Simulation summary

formula & system & functional & remark & result \\
\hline
CoCl2/Si2H6 thermal ALD of CoSi2 (CoCl2 dosed first) on Co/Si-terminated CoSi2(110) & doses: 10 Pa for 2 s then 100 Pa for 10 s, with 5 s purges & a mean-field microkinetic model on RPBE//rev-vdW-DF2 (worse than guessing on published processes) & this model missed its lab check; growth may be false or begin too cold, as the functionals may put it too far downhill; growth from the precursor alone may be false; some by-products' volatility is assumed; self-limited growth; the amount may depend on the film's assumed reach & net Co gain per ALD cycle at a substrate temperature of 100 °C 17 atoms/nm²; net Si gain per ALD cycle at a substrate temperature of 100 °C 34 atoms/nm²; net Co gain per ALD cycle at a substrate temperature of 200 °C 18 atoms/nm²; net Si gain per ALD cycle at a substrate temperature of 200 °C 35 atoms/nm²; net Co gain per ALD cycle at a substrate temperature of 300 °C 21 atoms/nm²; net Si gain per ALD cycle at a substrate temperature of 300 °C 42 atoms/nm² \\
amorphous In-Ga-Zn oxide (In:Ga:Zn = 3:2:1) & 13 O atoms (those within 4 Å of the defect) at an O vacancy (charge 0; the missing O was bonded to 4 In; nearest metals In at 1.7 Å, In at 2.1 Å, In at 2.1 Å, In at 2.3 Å and Ga at 3.3 Å) & r2SCAN meta-GGA & not checked against measurements; a learned potential made the glass & mean O 1s binding energy shift in the initial-state approximation, relative to the same atoms without the defect 0.18 eV \\